PET-OMAD-S (machine-learned potential) run on Ca2SnBiO6 (space group R3), neutral interstitial H atom (H(i)), relative to the pure elements, supercell of 30 atoms finished: E_form = 0.86 eV
LDA run on V3Cr5 (space group P4/mmm), neutral O interstitial, 32-atom cell, Cr-rich (remark: doubtful: it includes the strain energy of another functional's geometry) finished: E_form = -2.13 eV
r²SCAN+SOC run on Zr3PtCu2Al3 (space group P31m), neutral Cu monovacancy (V(Cu)), relative to the pure elements, supercell of 27 atoms finished: E_form = 2.22 eV
BEEF-vdW run on BaCuSn (space group P-6m2), neutral Sn interstitial, 24-atom cell, from the pure elements (remark: doubtful: it includes the strain energy of another functional's geometry) finished: E_form = 0.41 eV
rVV10 run on TiMo3Te8 (space group P-6m2), neutral Mo monovacancy (V(Mo)) (site 2 of 2), relative to the pure elements, supercell of 36 atoms finished: E_form = 3.11 eV
r²SCAN+D4 run on Sr2CaAg2Al7 (space group C2/m), neutral Sr interstitial, 36-atom cell, from the pure elements (remark: doubtful: it includes the strain energy of another functional's geometry) finished: E_form = 2.76 eV
PBEsol run on Rb2ThCl2I4 (space group C2/m), neutral Th vacancy, 36-atom cell, from the pure elements finished: E_form = 8.45 eV
r²SCAN+SOC run on W5Mo7 (space group P2/m), neutral Mo monovacancy (V(Mo)) (site 3 of 4), in the molybdenum-rich limit, using a cell of 24 atoms (remark: doubtful: it includes the strain energy of another functional's geometry) finished: E_form = 3.37 eV